{"compound": "bilayer of MoSSe (S-Mo-Se from the bottom) on MoSSe (Se-Mo-S from the bottom) sliding from AbA BcB to AbA CaC stacking", "system": "sites lettered from the bottom, anions in capitals", "method": "LDA", "remark": "not checked against measurements", "single-layer 2D elastic constant C11 [N/m]": 135.2, "single-layer 2D elastic constant C12 [N/m]": 29.4}
{"compound": "beta-Si3N4", "space_group": "P63/m", "system": "osmium at the silicon position, charge 0, atom: N with 2 Si at 1.71 to 1.73 Å and 1 Os at 1.86 Å, 1.9 Å from the defect", "method": "HSE06 ΔSCF on r2SCAN geometries", "remark": "such values missed their lab check", "N 1s core-level shift relative to the same site in the perfect crystal [eV]": 0.23, "N 1s binding energy minus its site-averaged value in the defect-free lattice [eV]": -0.07}
{"compound": "β-Ga2O3", "system": "nitrogen-gallium pair (N_O–Ga_i), charge 0, on the O site with 3 Ga at 1.84 to 1.94 Å, atom: O with 3 Ga at 1.81 to 1.88 Å, 1.9 Å from the defect", "method": "HSE06 ΔSCF on r2SCAN geometries", "remark": "such values missed their lab check", "O 1s core-level shift relative to the same site in the perfect crystal [eV]": -0.59, "O 1s binding energy minus its site-averaged value in the defect-free lattice [eV]": -0.46}
{"compound": "Ir(C2H4)2(acac) adsorbed on Ir(211) precovered with 4.4 Al per nm²", "system": "1.82 nm² cell, acac: acetylacetonate", "method": "RPBE//rev-vdW-DF2", "remark": "the same calculation in rev-vdW-DF2 missed its lab check on clean surfaces; an adsorbed state may be short-lived", "chemisorption or physisorption energy (negative if bound) [eV]": -0.58}
{"compound": "the gas-phase dissociative electron attachment e⁻ + ZrMe3 → ZrMe2⁻ + CH3", "method": "CCSD(T)//ωB97X-D3(BJ)", "remark": "not checked against measurements", "Eth (thermochemical, 0 K) [eV]": 2.33}
{"compound": "Ta(NH2)Br(ads) → Ta(NH)Br(ads) + H(ads) on ε-TaN(10-11) (N termination)", "method": "rev-vdW-DF2", "N–H distance in the transition state, breaking bond [angstrom]": 1.43, "magnitude of the imaginary vibrational wavenumber at the saddle point, slab kept rigid [cm⁻¹]": 1313, "total net Bader charge of the adsorbed species in the TS geometry [e]": 0.03, "zero-point energy correction to the forward activation energy [eV]": -0.19}
{"compound": "gas-phase dissociative ionization e⁻ + Zn(NHMe)2 → Zn(NHMe)⁺ + NHMe + 2 e⁻", "method": "ωB97M-V//ωB97X-D3(BJ)", "remark": "not checked against measurements; a ground state's spin is unsure", "Eth (thermochemical, 0 K) [eV]": 10.99}
{"compound": "sinoite (Si2N2O)", "system": "nitrogen-vacancy pair (N_O–V_O), charge +2, spin 1/2, about Cs symmetry", "method": "PBEsol on HSE06 geometries", "total spin population on the N atoms [electrons]": 0.96, "total spin population on the O atoms [electrons]": 0.03, "total spin population on the Si atoms [electrons]": 0.01}